At the r2SCAN with HSE06 band edges level, antisite zinc on the selenium sublattice (Zn(Se)) in wurtzite ZnSe (P6₃mc) (at the allowed chemical potentials that minimize its formation energy) shows a formation energy with Fermi level at valence band top (charge +2) of 0.20 eV, a formation energy with Fermi level at valence band top (charge +1) of 1.44 eV, a formation energy with Fermi level at valence band top (charge 0) of 2.90 eV, a formation energy with Fermi level at valence band top (charge -1) of 4.93 eV and a formation energy with Fermi level at valence band top (charge -2) of 7.55 eV.
According to DFT-r2SCAN, a random substitutional alloy of Sc₀.₇₅In₀.₂₅NbO₄ (P2/c) has a volume of 12 Å³/atom.
At the r2SCAN with HSE06 band edges level, the hydrogen interstitial (Hᵢ) in β-MoSi₂ (P6₂22) (at the allowed chemical potentials that minimize its formation energy) shows a formation energy with Fermi level in mid gap of 2.57 eV.
At the DFT-HSE06 level, a random substitutional alloy of Lu₂RuSnO₇ (Fd3̄m) shows a calculated band gap of 2.2 eV.